Q: What does DD-PBE0 on HSE06 geometries give for Au on Si's site next to In on Si's site in diamond cubic Si (Fd-3m) (charge +1, spin 1/2, about Cs symmetry)?
A: The net spin magnetization summed over all Au sites is 0.12 electrons, the net spin magnetization summed over all In sites is 0.01 electrons and the net spin magnetization summed over all Si sites is 0.86 electrons.

Task: estimate the DD-PBE0 on HSE06 geometries result for Au at the Ga position (AuGa) in zincblende GaP (#216) (charge -1, spin 1/2, about Cs symmetry).
Answer: net spin magnetization summed over all Au sites 0.21 electrons, net spin magnetization summed over all Ga sites 0.11 electrons and net spin magnetization summed over all P sites 0.68 electrons

Q: What does r²SCAN on HSE06 geometries give for a substitutional Au impurity (AuGe) in diamond-cubic Ge (#227) (at the measured lattice, charge -2, spin 1/2, about Cs symmetry) (remark: sensitive to the k-mesh)?
A: The net spin magnetization summed over all Au sites is 0.16 electrons and the net spin magnetization summed over all Ge sites is 0.84 electrons.